Simulation summary

We ran GGA-PBEsol on SnS-type GeS monolayer, uncharged 180° domain wall (at +2% strain along the armchair axis with the other axis held, started between two rows, two walls per 6 cells) (remark: not checked against measurements; the wall may be at a saddle, and functionals differ widely) and found that its domain-wall energy per unit length (negative when stripes are favoured) is 77.30 meV/Å and its maximum polar displacement within a domain as a fraction of the single-domain value is 0.95.